formula	case	functional	remark	mean initial-state C 1s binding-energy shift (relative to the mean line inside the 4H-SiC) [eV]	lowest initial-state C 1s binding-energy shift (relative to the mean line inside the 4H-SiC) [eV]	highest initial-state C 1s binding-energy shift (relative to the mean line inside the 4H-SiC) [eV]
Al<sub>2</sub>O<sub>3</sub>-covered 4H-SiC(0001)	model's 6 C atoms bonded to three Si and one O in the 4H-SiC in a stack	PBEsol on HSE06 geometries	atoms' shifts narrowly missed their lab check; one small model of the interface	1.43	1.28	1.78